First-principles data

Q: What does LAK on r2SCAN geometries give for an In atom (bonded to 4 O; 3.04 Å from the defect) at interstitial H (charge +1; as a hydroxyl; nearest metals In at 2.4 Å, In at 2.6 Å, Ga at 2.8 Å, In at 2.8 Å and In at 3.0 Å) in a-InGaO (In:Ga = 3:1) (remark: such values missed their lab check, which had only other elements; a learned potential made the glass; includes a lasting rearrangement of the glass)?
A: The C_Q (e²qQ/h) of ¹¹⁵In is 198 MHz.

Q: What does r2SCAN with semicore states give for an In atom (bonded to 6 O at 2.11 to 2.28 Å) in a-InGaO (In:Ga = 2:1) (non-defective cell, melt-quench realization 5) (remark: such values missed their lab check, which had only other elements; a learned potential made the glass)?
A: The C_Q (e²qQ/h) of ¹¹⁵In is 182 MHz.

Q: What does r2SCAN with semicore states give for an In atom (bonded to 5 O at 2.07 to 2.26 Å) in a-InZnO (In:Zn = 5:1) (non-defective cell, melt-quench realization 3) (remark: such values missed their lab check, which had only other elements; a learned potential made the glass)?
A: The C_Q (e²qQ/h) of ¹¹⁵In is 198 MHz.

Q: What does LAK on r2SCAN geometries give for an In atom (bonded to 5 O; 2.91 Å from the defect) at interstitial H (charge -1; as a hydroxyl; nearest metals Zn at 2.4 Å, In at 2.6 Å, Ga at 2.6 Å, In at 2.7 Å and In at 2.9 Å) in amorphous In-Ga-Zn oxide (In:Ga:Zn = 3:1:1) (remark: such values missed their lab check, which had only other elements; a learned potential made the glass; metals trap two of the electrons, and in HSE06 such forms are almost never as stable as charge +1; includes a lasting rearrangement of the glass)?
A: The C_Q (e²qQ/h) of ¹¹⁵In is 342 MHz.